GdRu3B2 (space group P6/mmm) | r2SCAN | B 2p PDOS per atom integrated over occupied states: 2.3 | occupied B 2p band center relative to the Fermi level: -3.80 eV
C10H11ClO2 (space group P-1) | r²SCAN+rVV10 | C 2p PDOS per atom integrated over occupied states: 2.8 | barycentre of the filled part of the C 2p band referenced to the valence band edge E_v: -4.78 eV | H 1s PDOS per atom integrated over occupied states: 0.7 | barycentre of the filled part of the H 1s band referenced to the valence band edge E_v: -5.28 eV | O 2p PDOS per atom integrated over occupied states: 4.5 | barycentre of the filled part of the O 2p band referenced to the valence band edge E_v: -3.60 eV